DFT results

According to PBEsol, ordered MgS0.5Se0.25Te0.25 (Pm, #6) has a static dielectric constant ε_0 of 7.6.
According to Stillinger-Weber (force field), ordered ZnS0.25Se0.75 (P-43m, #215) (4 GPa) has a volume per atom of 21.1 A^3/atom.
At the r²SCANh level, Sr2HfS4 (I4/mmm, #139) shows a calculated E_g of 1.46 eV.
According to HSE06, Al4BAs5 (R3m, #160) (remark: doubtful: it includes the strain energy of another functional's geometry) has a formation energy from the elements of -0.39 eV atom⁻¹.